Simulation summary

The yttrium-yttrium pair (Y_Zr–Y_Zr) in monoclinic zirconia (charge 0, atom: O with 1 O at 1.49 Å, 2 Zr at 2.24 to 2.26 Å and 1 Y at 2.34 Å, 2.3 Å from the defect) was studied in HSE06 ΔSCF on r2SCAN geometries (remark: such values missed their lab check), where its O 1s binding energy shift with respect to the corresponding site in the pristine bulk equals 2.96 eV and its O 1s XPS chemical shift vs. the mean of all oxygen sites in the defect-free crystal equals 2.71 eV.
Within r2SCAN+rVV10, the band of the antisymmetric Si-C stretch of CH3 bonded to Si (mixed with the rock of CH3 bonded to Si; the lower in wavenumber of 2 such; one mode per cell) at the reacting site after the step SiMe3(NMe2) → SiMe3* + NMe2* on bare GaN(10-10) (1.0 nm² cell) (remark: the product may have lower forms) is found to have a harmonic frequency ω of 638 cm^-1.